DFT results

Q: What does PBEsol + Landauer transport give for Ru at the Σ9 (111)/(-1-15)[1-10] asymmetric tilt grain boundary in fcc Cu (substituting for Cu, 1.0 solute atoms per nm²) (remark: the same calculation in r2SCAN missed its lab check on pure metals' clean boundaries; a lower structure may exist; may not be converged)?
A: The specific resistance added to the clean boundary's is 0.134 fΩ m², the specific resistance is 0.278 fΩ m², the mean electron reflection probability (incident from the (111) grain) is 23.2 %, the mean electron reflection probability (incident from the (-1-15) grain) is 24.4 % and the Landauer conductance per area is 0.8561 ×10¹⁵ S/m².

Task: estimate the LAK + Landauer transport result for P at the Σ9 (114)[1-10] symmetric tilt grain boundary in bcc W (interstitial, 4.69 solute atoms per nm²) (remark: the same calculation in r2SCAN missed its lab check on pure metals' clean boundaries; the solute changed the boundary's structure; may not be converged).
Answer: specific resistance added to the clean boundary's 0.67 fΩ m², specific resistance 2.21 fΩ m², mean electron reflection probability 62.9 % and Landauer conductance per area 0.2841 ×10¹⁵ S/m²